Formula & Symmetry & Case & observed & Method & Result \\
\hline
Na2ScInCl6 & R3 & - & - & DFT-HSE06 & theoretical band gap E_g 3.7 eV \\
GaAl3AsSb3 & P3m1 & - & - & DFT-r2SCAN & heat of formation -0.3 eV/atom \\
magnesium fluorotitanate & P-31c & - & - & DFT-PBEsol & photon energy at which the absorption coefficient reaches 10 μm⁻¹ 4.925 eV; reflectance (589 nm) 5.840 %; index of refraction at 589 nm 1.637; k at 589 nm 0.000; index of refraction at 193 nm 1.146; k at 193 nm 0.212 \\
Al4AsSb3 & I-42m & - & - & DFT-HSE06 & V/N 28 A^3/atom \\
Ag8Cu & P-3m1 & - & - & DFT-r2SCAN & heat of formation 0.0 eV/atom \\
MoCo3B2 & P6/mmm & constrained to the NbCo3B2 lattice & - & DFT-HSE06 & degree of spin polarisation around E_F -22.68 %; highest spin magnetic moment among all atomic sites 1.472 Bohr magnetons \\
CsMg2Cd2As3 & Pmmm & constrained to the CsMg2Zn2As3 lattice & - & DFT-r2SCAN & average distance from each atom to its closest neighbor 2.773 Å; average of the 8 shortest interatomic distances from the Cd site 2.873 Å \\
La2Ir3CuGa4 & P-4m2 & +1% biaxial strain parallel to (110) & - & DFT-r2SCAN & theoretical band gap E_g 0.0 eV \\
NaRa2ReO6 & Fm-3m & - & - & DFT-HSE06 & heat of formation -2.2 eV/atom \\
ZnAl3AsTe4 & P1 & - & - & DFT-PBEsol & heat of formation -0.4 eV/atom \\
PtCuAl6 & P-6m2 & - & - & WC & density of electronic states g(E) within roughly 0.2 eV on either side of the Fermi level 0.431 states/eV per atom \\
Hf2TiS5Se & P3m1 & constrained to the Hf2SnS5Se lattice & - & HSE06+D3(BJ) & theoretical band gap E_g 1.0 eV \\
titanium(IV) oxide(B) & C2/m & - & TiO2 (anatase, I41/amd): smallest direct gap = 3.5 eV & HLE17 & theoretical lowest direct band-gap energy E_dir 2.955 eV \\
Ni2Co3RuSi4 & Fmm2 & - & - & DFT-PBEsol & heat of formation -0.5 eV/atom \\
K2AgRhCl6 & Fm-3m & - & - & DFT-r2SCAN & V/N 25 A^3/atom \\
ZrTiTa12W2 & Fm-3 & - & - & DFT-PBEsol & density of electronic states g(E) within roughly 0.4 eV on either side of the Fermi level 1.015 states/eV per atom \\